Calculated properties

Compound, Symmetry, System, Method, Result
TlCuMnN2, #115, -, PET-OMat-S (machine-learned potential), volume per atom 16.2 A^3/atom
SnTe (stannous telluride), -, "freestanding sheet, -0.75% in-plane uniaxial strain perpendicular to the shortest lattice vector", PET-OMat-S (machine-learned potential), E(ε) − E(0) 0.225 meV/atom; uniaxial stress as force per unit width (positive for tension) -0.181 N/m
CrMnSb2, #164, -, PET-OMat-S (machine-learned potential), volume per atom 20.5 A^3/atom
Ba2AlTaO6 (barium aluminum tantalate), #123, -, MACE-MPA-0 (machine-learned potential), "elastic stiffness constant C44 115.6 GPa; ν_VRH 0.233; speed of sound (longitudinal, polycrystalline) 6.209 km/s; shear sound speed (polycrystalline) 3.666 km/s; ΘD (elastic) 509.2 K"